Calculated properties

AM05 gives orthorhombic B₄FePd₃ [Pmm2, #25] (parallel magnetic moments) a largest atomic spin magnetic moment of 1.205 Bohr magnetons.
r2SCAN gives tetragonal Ba₃Cl₂O₅Tb₂ [I4/mmm, #139] (+2.4% equibiaxial strain in (110), other strain components zero) a largest atomic spin magnetic moment of 5.835 Bohr magnetons.
rVV10 gives triclinic C₁₀H₆Br₂CuI₄N₂ [P1̄, #2] a largest atomic spin magnetic moment of 0.463 Bohr magnetons.
r2SCAN gives cubic F₆MgMnRb₂ [Fm3̄m, #225] (spins antiparallel between neighbouring (001) planes) a largest atomic spin magnetic moment of 4.617 Bohr magnetons and an energy difference ΔE with respect to the ferromagnetically initialised state of -0.78 meV per Mn atom.
PBEsol+SOC gives MgMnTeO6 [P312] (remark: not the ground state) a largest atomic spin magnetic moment of 2.644 Bohr magnetons and a largest magnitude of the atomic orbital moment μ_L of 0.020 Bohr magnetons.
r2SCAN gives orthorhombic CoO₈Sr₄Ti [Cmmm, #65] a largest atomic spin magnetic moment of 0.860 Bohr magnetons.
SCAN+rVV10 predicts that rhombohedral CaCl₆Mn [R3̄, #148] has a largest atomic spin magnetic moment of 2.897 Bohr magnetons.
HSE06 gives trigonal CrO₈RbS₂ [P3̄, #147] a largest atomic spin magnetic moment of 2.850 Bohr magnetons.